DFT results

compound, space group, system, theory, remark, result
K2P2S6, No. 71, -, r2SCAN+rVV10, -, crystal density 2.19 g/cm3; energy relative to competing phases -46 meV per atom; cohesive energy of the solid 3.54 eV per atom
Ca4Bi2O, No. 139, P_i, a hydrogen-like model (on r2SCAN+rVV10's band mass), a hydrogen-like estimate, acceptor CTL w.r.t. VBM 0.01 eV; energy separation between the deepest defect level and the nearest band edge 0.01 eV
CaIr4Zn8, No. 139, -, DFT (r2SCAN), -, net magnetic moment μ 0.0 μB per atom
Li2MgZrO4, No. 44, -, r2SCAN+rVV10, -, V/N 10 Å^3/atom
CuZn(OH)3Cl, No. 11, -, r2SCAN+U+rVV10, -, incompressibility 47 GPa
HgGa4As4S, No. 160, -, hybrid DFT (HSE06), -, calculated band gap 1.2 eV
MnFe2Ga3, No. 65, -, DFT (r2SCAN), -, lowest antisite pair formation energy 0.05 eV
Li2BeSiO4, C2221, -, "r2SCAN+rVV10, averaged at 300 K", -, average effective mass of holes 2.66 m0
antifluorite Rh2As, -, -, DFT (r2SCAN), -, crystal density 10.11 g/cm3; energy relative to competing phases -120 meV per atom; cohesive energy of the solid 5.10 eV per atom; DOS at the Fermi level 0.34 per eV per atom
Al2SiTe, No. 115, (112)-oriented surface, r2SCAN+rVV10, about 0.4 eV more on a face of like energy, VBM depth below vacuum (semi-local functional) 5.20 eV; semi-local DFT electron affinity (EA) 4.63 eV
Ta2Ru3Pd3, No. 47, -, DFT (r2SCAN), -, G-modulus 136 GPa; Young's modulus 349 GPa
TbFe6Sn6, No. 63, -, DFT (r2SCAN), 4f moments left out; the magnetic order is undecided, net magnetic moment μ 0.0 μB per atom